First-principles data

We ran r2SCAN on RuCoTa (space group Imma) and found that its electronic density of states near the Fermi level (within about 0.4 eV) is 1.241 states/eV per atom.

When neutral antisite tin on the titanium sublattice in SnTiHfS6 (space group P3m1) (36-atom cell, μ_i = μ_i(pure element)) is calculated with r2SCAN+D3(BJ), the formation energy E_f is 3.24 eV.

When the (100) surface of NaAuO2 (space group Cmcm) (5.4 Å film) is calculated with r2SCAN+D4, the ionization energy is 4.60 eV.

When Au8Pd3 (space group C2/m) is calculated with PET-MAD-S 1.6 (machine-learned potential), the cell volume per atom is 17.0 Å³ per atom.

We ran EAM (force field) on the (110) surface of Pt3Ag5 (space group P4/mmm) (9.9 Å film) and found that its surface energy is 1.40 J/m2.

When the (110) face of GaIrRuCr (space group F-43m) (10.5 Å thick film) is calculated with LDA (remark: not the ground state), the magnetic moment per atom is 0.43 μB per atom.

We ran r2SCAN on Al4AgPt3Sr2 (space group P-4m2) and found that its cell parameter a is 4.452 Å and its c lattice constant is 10.18 Å.

We ran PBEsol on neutral antisite aluminum on the copper sublattice in Al2CuIr (space group Cmme) (32-atom cell, μ_i = μ_i(pure element)) and found that its formation energy E_f is 1.38 eV.

When the (110) surface of LiBi (space group P4/mmm) (11.8 Å film) is calculated with optB86b-vdW, the electronic density of states near the Fermi level (within about 0.2 eV) is 0.393 states/eV per atom.

We ran TASK on Cs4Au2AsP (space group Amm2) and found that its electron effective mass m* is 0.44 m_e.

When a neutral Zn vacancy (site 3 of 8) in Zn8SeTe7 (space group P3m1) (48-atom cell, from the pure elements) is calculated with PBEsol (remark: doubtful), the formation energy E_f is 2.36 eV.

We ran LDA on neutral antisite boron on the arsenic sublattice in B8N3P4As (space group Pmm2) (64-atom cell, μ_i = μ_i(pure element)) (remark: doubtful: it includes the strain energy of another functional's geometry) and found that its formation energy E_f is 0.40 eV.

We ran HSE06 on the (10-10) face of Al2Cu3Ti (space group P6_3/mmc) (10.6 Å thick film) and found that its work function is 4.30 eV.

When the (010) face of Sn3GeSi2 (space group Cm) (H-terminated 8.5 Å slab) is calculated with HSE06, the calculated electronic band gap is 1.58 eV.

When the (100) face of AgMoZr6 (space group C2/m) (9.3 Å thick film) is calculated with LDA, the work function is 4.24 eV.

We ran PBEsol on neutral oxygen at an interstitial site in GaIn5P4As2 (space group P3m1) (supercell of 36 atoms) and found that its calculated largest gap near E_F is 0.326 eV and its calculated ε(lowest unoccupied) − ε(highest occupied) is 0.326 eV.